We ran hybrid DFT (HSE06) on the molybdenum–vacancy complex (Mo_In–V_In) in bixbyite In₂O₃ (space group Ia3̄, no. 206) (charge +1, spin 1/2, on the In site with 6 O at a mean 2.18 Å and the In site with 6 O at a mean 2.19 Å, about C1 symmetry, nucleus: O with 3 In at 2.16 to 2.30 Å, with the most spin) (remark: this charge is never the stable one) and found that its PAW-sphere p spin population of the atom is 0.704 electrons.
We ran DFT-LDA on a bilayer of GaSe-type GaInTe2 (Te-In-Ga-Te from the bottom) on GaSe-type GaInTe2 (Te-Ga-In-Te from the bottom) sliding from AbbA BccB to AbbA CaaC stacking (site order: bottom to top, uppercase = anion) (remark: the same calculation in r2SCAN+rVV10 missed its lab check) and found that its shear domain wall thickness in the FK model is 3.38 nm.